Computed values

| compound | symmetry | theory | RPA formation energy per Li atom [eV] |
|---|---|---|---|
| Li3Pd | Fm-3m | derived from the RPA on formation and cohesion (on PBEsol's orbitals) | -0.36 |
| Co₂LiGe₄ | R3̄m, rhombohedral | derived from the RPA on formation and cohesion (on PBEsol's orbitals) | -0.78 |
| NiLi₂Ge | F4̄3m, cubic | derived from the RPA on formation and cohesion (on PBEsol's orbitals) | -0.70 |
| Li3Sn | R-3m | derived from the RPA on formation and cohesion (on PBEsol's orbitals) | -0.58 |
| NiLi₂Si₃ | P6₃/mmc, hexagonal | derived from the RPA on formation and cohesion (on PBEsol's orbitals) | -0.85 |
| Cu₃LiSi | P4/nmm, tetragonal | derived from the RPA on formation and cohesion (on PBEsol's orbitals) | -0.74 |
| Au₂CuLi | P4/mmm, tetragonal | derived from the RPA on formation and cohesion (on PBEsol's orbitals) | -1.20 |
| GaAuLi₂ | F4̄3m, cubic | derived from the RPA on formation and cohesion (on PBEsol's orbitals) | -0.97 |
| CsCl-type PdLi | - | derived from the RPA on formation and cohesion (on PBEsol's orbitals) | -0.78 |
| Al₂Cu₉Li₅Si₄ | P4̄m2, tetragonal | derived from the RPA on formation and cohesion (on PBEsol's orbitals) | -0.82 |